Calculated properties

compound & space group & theory & remark & onset of direct absorption at 1 per μm [eV] & calculated onset above band gap [eV] & onset of direct absorption at 10 per μm [eV] & direct absorption at 589 nm [per μm] & efficiency of an ideal solar cell 0.5 μm thick by direct absorption [%] \\
\hline
CdK3Rb3Br8 & R-3m, rhombohedral & r²SCAN+rVV10 shifted to the HSE06 gap & - & 4.78 & 0.15 & 5.36 & 0.00 & 0.0 \\
LiICl4 & P21/c, monoclinic & r²SCAN+rVV10 shifted to the HSE06 gap & - & 3.43 & 0.27 & 3.88 & 0.00 & 1.5 \\
PbCa2TeO6 & R3, rhombohedral & r²SCAN shifted to the HSE06 gap & - & 3.98 & 0.13 & 4.25 & 0.00 & 0.0 \\
TcCa2LiN4 & Pmn21, orthorhombic & r²SCAN shifted to the HSE06 gap & - & 3.40 & 0.17 & 3.43 & 0.00 & 1.6 \\
Sn5P6O24 & R-3, rhombohedral & r²SCAN shifted to the HSE06 gap & - & 5.64 & 0.33 & 5.65 & 0.00 & 0.0 \\
Sr2TaN3 & Cmc21 & r²SCAN shifted to the HSE06 gap & - & 3.76 & 0.48 & 4.17 & 0.00 & 0.5 \\
stillwellite-type PbBPO5 & - & r²SCAN shifted to the HSE06 gap with spin–orbit coupling & - & 5.53 & 0.07 & 5.63 & 0.00 & 0.0 \\
Ho-211 (CuHo2BaO5) & - & r²SCAN shifted to the HSE06 gap & 4f levels left out & 3.76 & 0.01 & 3.81 & 0.00 & 0.4 \\
Rb2TlTaSe4 & I-42m & r²SCAN+rVV10 shifted to the HSE06 gap & - & 3.11 & 0.20 & 3.36 & 0.00 & 3.1 \\
Cd3Li2Br8 & C2/m, monoclinic & r²SCAN+rVV10 shifted to the HSE06 gap & - & 4.14 & 0.19 & 5.12 & 0.00 & 0.0 \\
PuNiF6 & R-3, rhombohedral & r²SCAN+U shifted to the HSE06 gap & - & 3.82 & 0.25 & 5.16 & 0.00 & 0.2 \\
SnAs2O7 & P21/c, monoclinic & r²SCAN shifted to the HSE06 gap & - & 5.14 & 0.36 & 5.84 & 0.00 & 0.0 \\
VMnCl4 & Imma, orthorhombic & r²SCAN+U shifted to the HSE06 gap & - & 4.10 & 0.22 & 5.53 & 0.00 & 0.0 \\
MnKCsF4 & I4mm, tetragonal & r²SCAN+U shifted to the HSE06 gap & - & 6.49 & 1.56 & 7.65 & 0.00 & 0.0 \\
HgRb2Cl4 & P21/m, monoclinic & r²SCAN+rVV10 shifted to the HSE06 gap & - & 4.12 & 0.03 & 4.62 & 0.00 & 0.0 \\
SnBiO2F & P21/m, monoclinic & r²SCAN shifted to the HSE06 gap & - & 3.07 & 0.46 & 3.48 & 0.00 & 3.0 \\